Computed values

When an Ag dopant on an Ir site (14-fold site) in Al4NiIr2Ru (space group P4mm) (1 in 8) is calculated with r²SCAN, the DOS within ~0.4 eV of EF is 0.287 states/eV per atom. When Ti8Sn (space group I4/mmm) is calculated with DFT-LDA, the DOS within ~0.4 eV of EF is 1.344 states/eV per atom. We ran r²SCAN on a F dopant on an O site (site 2 of 3) in Cu2Sr3O5 (space group Immm) (1 in 25) and found that its DOS within ~0.4 eV of EF is 0.190 states/eV per atom. When Ti substituting for Nb (site 1 of 2) in Hf2Nb3C5 (space group C2/m) (1 in 9) is calculated with r²SCAN, the DOS within ~0.4 eV of EF is 0.273 states/eV per atom.